Calculated properties

Q: What does r²SCAN give for Ta3Pt (Pm-3n)?
A: The formation enthalpy is -0.46 eV per atom.

Task: estimate the rev-vdW-DF2 result for BaTeBr6 (R-3).
Answer: formation enthalpy -1.04 eV per atom

Q: What does r²SCAN give for KTiS2 (P6_3/mmc)?
A: The formation enthalpy is -1.59 eV per atom.

Task: estimate the r2SCAN+rVV10 result for LaAuO2(SeO3) (P-1).
Answer: formation enthalpy -1.62 eV per atom

Task: estimate the r²SCAN result for Ba3MgMn2O6 (C2).
Answer: formation enthalpy -2.55 eV per atom

Task: estimate the r²SCAN result for Sc2Al (P6_3/mmc).
Answer: formation enthalpy -0.38 eV per atom

Q: What does r²SCAN give for cubic perovskite SrCrO3 (Pm-3m)?
A: The formation enthalpy is -2.68 eV per atom.

Q: What does GGA-PBE give for RbSnBi (P6_3mc)?
A: The formation enthalpy is -0.28 eV per atom.

Task: estimate the HSE result for Hg2SO4 (P2/c).
Answer: formation enthalpy -1.01 eV per atom
As measured, it has a formation enthalpy of -743.09 kJ/mol, or -1.1002 eV/atom (298 K).

Task: estimate the r²SCAN result for HfW2O6 (P4_2/mnm).
Answer: formation enthalpy -2.50 eV per atom

Task: estimate the r²SCAN result for Na2CaTi2O5 (C2/m).
Answer: formation enthalpy -2.77 eV per atom

Task: estimate the r2SCAN+rVV10 result for Li2CrI4 (C2/m).
Answer: formation enthalpy -1.03 eV per atom

Q: What does r2SCAN+rVV10 give for RhTeBr (P3m1)?
A: The formation enthalpy is -0.53 eV per atom.

Q: What does r2SCAN+U+rVV10 give for MnZrI6 (P-31c)?
A: The formation enthalpy is -0.98 eV per atom.

Q: What does r2SCAN+rVV10 give for Li3AlS3 (C222_1)?
A: The formation enthalpy is -1.44 eV per atom.

Task: estimate the PBE+U result for Tl2MnF6 (F-43m).
Answer: formation enthalpy -2.40 eV per atom